Calculated properties

RbIn4I5 (I4/m); HSE06 hybrid DFT; mean atomic volume: 45.2 Å³ per atom
Ba2 Mo1 O4 (I4/mmm); DFT (PBEsol); mean atomic volume: 15.1 Å³ per atom